Formula  Space group  System  Functional  Remark  Result
the reaction CuO(hfac)* → CuO* + hfac* on Cu(111)  -  hfac: hexafluoroacetylacetonate  harmonic transition-state theory on optB88-vdW//rev-vdW-DF2  the same calculation in rev-vdW-DF2 missed its lab check on barriers  log10 of the forward rate constant in s⁻¹ (200 °C) 3.2; log10 of the forward rate constant in s⁻¹ (300 °C) 4.9; log10 of the forward rate constant in s⁻¹ (400 °C) 6.1; log10 of the backward rate constant in s⁻¹ (300 °C, per site at unit coverages) 12.1
the gas-phase reaction Al(C2H5)2(acac) → AlH(C2H5)(acac) + C2H4  -  acac: acetylacetonate  r²SCAN-D4//PBE0-D3(BJ)  the same calculation in ωB97M-V missed its lab check on main-group barriers  activation enthalpy at 298 K (one step) 206.6 kJ/mol
bare W(110) surface  -  full inhibitor layer of butyl(dimethylamino)dimethylsilane (bound by SiMe2(nBu)(NMe2) → SiC8H20N* + ½ H2), 1.48 nm² slab cell, inhibitor loading 2.0 molecules/nm²  r²SCAN+rVV10  this method missed its lab check on layers' densities and losses  mean reaction energy per molecule -1.48 eV; reaction energy of putting back the most weakly held molecule -0.94 eV
interstitial H in the near-interface region of the Al2SiO5/GaN(0001) system  -  5.1 Å into the GaN from interface 2, the N face, (000-1), of GaN against Al2SiO5, bonded to 1 Ga + 1 N at charge +1, bonded to 3 Ga at charge -1  TASK  one site in one model; a metastable level in HSE06; the same calculation in HSE06 missed its lab check  transition level above valence band of GaN (0/-1) 1.35 eV
acid dissociation [InCl3(H2O)3] ⇌ [InCl3(OH)(H2O)2]⁻ + H⁺ in water  -  -  PBE0-D3(BJ)/SMD//B3LYP-D4 with no outer waters and a literature proton hydration energy  the same calculation in ωB97M-V/SMD missed its lab check; the method's mean absolute error on like measurements is 4.1 log units  pKa at 25 °C 7.7
gas-phase abstraction Ir(EtCp)(chd) + OH → Ir(cyclo[C(CHCH3)CHCHCHCH])(chd) + H2O  -  chd: 1,3-cyclohexadiene  ωB97X-D3(BJ)  -  C-H distance (reacting bond in the first reactant) 1.10 Å; C-H Mayer bond order (reacting bond in the first reactant) 0.94; Hirshfeld charge on the Ir in the first reactant 0.15 e; Hirshfeld charge on the C at the reaction site in the first reactant -0.07 e
metallic rhodium  Fm-3m, No. 225  Be solute atom at an Rh lattice site, coherent TB on (111),  DFT-r2SCAN  -  Bader charge of Be (on the site nearest the fault plane) 1.49 e; distance from Be to its nearest atom (on the site nearest the fault plane) 2.649 Å; Bader charge of Be (far from the fault) 1.50 e; distance from Be to its nearest atom (far from the fault) 2.643 Å; relaxation volume (far from the fault) -3.7 Å³
InGaZnO4 in a low-density amorphous state at 5.24 g/cm³  -  O atom (bonded to 2 Ga and 1 Zn; 3.00 Å from the defect) at an O vacancy holding two H (charge +2; as one H on metal and a hydroxyl; the missing O was bonded to 2 Ga and 1 Zn; nearest metals Ga at 1.7 Å, Ga at 1.9 Å, In at 4.0 Å, Ga at 4.0 Å and Zn at 4.2 Å)  HSE06 on r²SCAN geometries  such values missed their lab check; a learned potential made the glass  quadrupole coupling C_Q of ¹⁷O 4.81 MHz
otherwise H-covered Ge(001)-2×1  -  reaction GeH3* + H* → GeH2* + H2(g) (elimination from an adsorbed fragment; the group's H leaves with the other site's H) at neighbouring atoms of two dimers in one row (Ge-GeH3 and Ge-H), 2.56 nm² cell  RPBE//r²SCAN+rVV10  not checked against measurements  reaction energy (to the separated products) 0.61 eV; reaction energy (to the adsorbed products, before desorption) 1.88 eV
Ga single atom + V_S(top) in free-standing 1T-SnS2 monolayer  -  adsorption site on approach from below  r²SCAN+rVV10  -  Bader charge of Ga 0.65 e; Hirshfeld moment of Ga 0.02 μB; net spin moment 1 μB; shortest Ga-S distance 2.58 Å
Cu self-diffusion along the coincidence interface of Cu(111) with Al-terminated α-Al2O3(0001)  -  matched at 13:4 surface cells, rotated by 13.9°, Al2O3 strained by -4.2% and -4.2%  DFT-PBEsol  the same calculation in r2SCAN missed its lab check; an idealized interface; the cell's two interfaces act on each other across the thin layer  migration barrier of the Cu vacancy (along [-101]) 1.17 eV; migration barrier of the Cu vacancy (along [1-21]) 1.17 eV
*MoBr4 → *MoBr3 + *Br over Mo(321)  -  -  RPBE//rev-vdW-DF2  this method puts whole depositions too far uphill  reaction energy (each species adsorbed separately) -0.54 eV
reaction iPr-amd* → CH3CH(CH3)NCCH3* + CH3CH(CH3)N* on Ni/Si-terminated NiSi(111)  -  iPr-amd: N,N'-diisopropylacetamidinate  r²SCAN+rVV10//rev-vdW-DF2  not checked against measurements  reaction energy (each species adsorbed separately) -0.75 eV
antipolar orthorhombic (Pbca) HfO2 with Zr on 50% of the cation sites, with the dopants filling adjacent cation planes in turn, normal to the polar phase's a axis  -  fully relaxed Hf16Zr16O64 supercell  DFT-PBEsol  -  shortest edge of the pseudocubic cell 5.006 Å; middle edge of the pseudocubic cell 5.058 Å; longest edge of the pseudocubic cell 5.234 Å
amorphous HfO2 surface with an OH density of 6.7 nm⁻²  -  dimethylbis(methylcyclopentadienyl)hafnium adsorbed on a full inhibitor layer of acetic acid (bound by AcOH + OH* → C2H3O2* + H2O; 6.7 per nm²), less one molecule per cell,, slab cell with a surface area of 1.19 nm²  transition-state theory on r²SCAN+rVV10  not checked against measurements; one patch of a glass that a learned potential made; with estimated vibrations  Arrhenius activation energy of molecular desorption (250 °C) 0.69 eV; log10 of the prefactor of molecular desorption in s⁻¹ (250 °C) 18.4; log10 of the rate constant of molecular desorption in s⁻¹ (150 °C) 10.1; log10 of the rate constant of molecular desorption in s⁻¹ (250 °C) 11.7; log10 of the rate constant of molecular desorption in s⁻¹ (350 °C) 12.8
amorphous In-Ga-Zn-O (In:Ga:Zn = 4:1:1)  -  O atom (neighbours Zn at 1.98 Å (which has 4 O), In at 2.10 Å (5 O), Zn at 2.12 Å (5 O), In at 2.26 Å (6 O); 3.82 Å from the defect) at interstitial H (charge -1; as H on metal; nearest metals In at 1.8 Å, In at 2.0 Å, In at 2.4 Å, In at 3.2 Å and In at 3.6 Å)  DFT-r2SCAN  not checked against measurements; a learned potential made the glass; the structure isn't a minimum in HSE06; usually not the lowest form at this charge; includes a lasting rearrangement of the glass; without the cell's charged background, about 0.2 eV higher per unit of positive charge; with the core hole its sign may differ  initial-state O 1s binding-energy shift (relative to its element's mean in the defect-free film) -0.19 eV; initial-state O 1s binding-energy shift (relative to the same atom without the defect) -0.35 eV